First-principles data

With OFR2, we obtain for TiIr8 in I4/mmm (remark: doubtful: it includes the strain energy of another functional's geometry) a heat of formation of -0.28 eV/atom.

Calculations on an Au_Ag center in AgTlO2 (silver thallium oxide) in R-3m (dopant: Au, 6.25%) with DFT (r2SCAN) yield a lattice parameter a of 3.429 Å, a cell parameter along the c axis of 19.18 Å, an average bond length at the dopant site (2 nearest neighbors) of 2.012 Å and a volume change per atom of 0.011 %.